formula	system	theory	remark	energy of the initial state relative to the neutral site alone and HF in the gas [eV]	energy of the transition state relative to the neutral site alone and HF in the gas [eV]
regular Ge–Ge linkage near the (001) Ge/GeO$_2$ interface (model #2)	0.0 Å into the Ge from interface 1, total charge 0, reaction: Ge-Ge + HF → Ge-F + H-Ge	HISS	one path at one site in one model; may include a change elsewhere in the stack; not checked against measurements	-0.14	1.95